{"compound": "B82-Zr2Al", "space_group": "P63/mmc", "system": "r2SCAN structure", "method": "PBEsol + Boltzmann transport with a constant mean free path", "remark": "the same calculation in r2SCAN missed its lab check; a component's sign depends on the scattering that is assumed", "ordinary RH at 295 K (H ∥ a, low-field limit, negative if electron-like) [×10⁻¹⁰ m³/C]": -0.408, "RH (ordinary, B → 0, B ∥ c, T = 295 K, negative if electron-like) [×10⁻¹⁰ m³/C]": 3.42, "orientationally averaged weak-field ordinary Hall coefficient at 295 K [×10⁻¹⁰ m³/C]": 0.869}